Simulation summary

crystal  symmetry  functional  volume per atom [Å3/atom]
manganese cobalt copper antimonide Mn2CoCuSb2  P-4m2, #115  MACE-MPA-0 (machine-learned potential)  18
Cd8SeSTe6  Cm  DFT (PBEsol)  32